Computed values

At the PBEsol level, Ti3PtSe6 in R-3, #148 (remark: doubtful: the average over energy may be far from the value at the Fermi level itself, and can even change the other way) shows an electronic DOS in a window of about ±0.4 eV centered on the Fermi energy of 0.521 states/eV per atom.